DFT results

Ti4RhPd intermetallic (Cmmm, orthorhombic) was studied in r²SCAN, where its ε2^inter(3 eV) equals 12 and its ε2^inter(5 eV) equals 9.0.

Within r²SCAN, Ni2TaGa intermetallic (P63/mmc, hexagonal) is found to have an ε2^inter(0.5 eV) of 15, an ε2^inter(0.75 eV) of 18, an ε2^inter(1 eV) of 33, an ε2^inter(1.25 eV) of 23, an ε2^inter(1.5 eV) of 12 and an ε2^inter(2 eV) of 16.